Formula	Space group	System	Theory	Remark	Result
BaCu3Ga4	P4/mmm	+1.5% equibiaxial strain in (001)	PW91	-	density of states within about 0.2 eV of the Fermi level 0.453 states/eV per atom
face-centered cubic Ta	-	-	DFT-PBEsol	-	density of states within about 0.2 eV of the Fermi level 1.203 states/eV per atom; mean Fermi velocity 5.704 10⁵ m/s; energy relative to the bcc structure 261.0 meV/atom
Mg2AgSn2	I41/amd	-	DFT-PBEsol	-	density of states within about 0.2 eV of the Fermi level 0.416 states/eV per atom
rock-salt NbC	Fm-3m	at 3 GPa	DFT-PBEsol	-	density of states within about 0.2 eV of the Fermi level 0.356 states/eV per atom; mean Fermi velocity 8.268 10⁵ m/s
IrPdSi2	Pmm2	in the IrNiSi2 lattice	DFT-PBEsol	-	density of states within about 0.2 eV of the Fermi level 0.265 states/eV per atom; mean Fermi velocity 5.865 10⁵ m/s
AlB2-type MgB2	-	-	BLYP	-	density of states within about 0.2 eV of the Fermi level 0.238 states/eV per atom; mean Fermi velocity 7.960 10⁵ m/s
β′-AgZn	Pm-3m	-2.25% equibiaxial strain in (001)	LAK	-	density of states within about 0.2 eV of the Fermi level 0.247 states/eV per atom; mean Fermi velocity 14.93 10⁵ m/s; mean in-plane stress, positive in tension -0.548 GPa
Ti2NbTa2C5	C2/m	+2.25% equibiaxial strain in (100)	DFT-PBE	-	density of states within about 0.2 eV of the Fermi level 0.343 states/eV per atom; energy relative to the unstrained cell 19.40 meV/atom; mean in-plane stress, positive in tension 12.78 GPa
HfNbGeO6	Imm2	-	DFT-PBE	-	density of states within about 0.2 eV of the Fermi level 0.101 states/eV per atom
VSnS4	C2/m	-	PBE+D3(BJ)	-	density of states within about 0.2 eV of the Fermi level 0.436 states/eV per atom; spin polarisation near the Fermi level 57.83 %; largest spin moment on one atom 0.774 μB
ThInTe	P4/nmm	-	TPSS	-	density of states within about 0.2 eV of the Fermi level 0.590 states/eV per atom
Se	C2/m	under 0.5 GPa	DFT-r2SCAN	doubtful	density of states within about 0.2 eV of the Fermi level 0.131 states/eV per atom
Zn2Sn2Se3Te3	Cm	-	PBE+D3(BJ)	doubtful	density of states within about 0.2 eV of the Fermi level 0.353 states/eV per atom
Cd2SeTe	R-3m	-	DFT-PBE	-	density of states within about 0.2 eV of the Fermi level 0.311 states/eV per atom; mean Fermi velocity 4.470 10⁵ m/s
LaMnFeGe2	I-4m2	uniaxial [110] strain of +3%	DFT-PBEsol	-	density of states within about 0.2 eV of the Fermi level 1.160 states/eV per atom; spin polarisation near the Fermi level -7.23 %; largest spin moment on one atom 2.665 μB
CoNi2	P-3m1	-	DFT-r2SCAN	-	density of states within about 0.2 eV of the Fermi level 1.011 states/eV per atom; mean Fermi velocity 3.579 10⁵ m/s; spin polarisation near the Fermi level -72.90 %; largest spin moment on one atom 1.914 μB
HfVSi4	Amm2	-	revPBE	-	density of states within about 0.2 eV of the Fermi level 0.610 states/eV per atom
Sr2GaMnO5F	Pmmm	under +3% shear between [100] and [001]	DFT-PBEsol	not the ground state; doubtful	density of states within about 0.2 eV of the Fermi level 0.091 states/eV per atom; spin polarisation near the Fermi level 85.87 %
Ta3Co3Ge2Si	P-6	-	DFT-PBE	-	density of states within about 0.2 eV of the Fermi level 0.770 states/eV per atom
Sc4CdSnC2	P-6m2	-	DFT-PBE	-	density of states within about 0.2 eV of the Fermi level 0.684 states/eV per atom
ReCoSi2	P2_1	-	TPSS	-	density of states within about 0.2 eV of the Fermi level 0.407 states/eV per atom
Be2MnCo	Fm-3m	-	DFT (LDA)	-	density of states within about 0.2 eV of the Fermi level 0.409 states/eV per atom; mean Fermi velocity 4.516 10⁵ m/s; spin polarisation near the Fermi level -25.64 %; largest spin moment on one atom 2.334 μB
HfMoPt8	P-1	-	vdW-DF	-	density of states within about 0.2 eV of the Fermi level 1.085 states/eV per atom
ZrPt3Si3Ge	Pm	under 4 GPa	DFT-PBEsol	-	density of states within about 0.2 eV of the Fermi level 0.421 states/eV per atom